Computed values

ordered NaRbTe0.5Se0.5 (Imma); MACE-MPA-0 (machine-learned potential); average volume per atom 39 Å^3/atom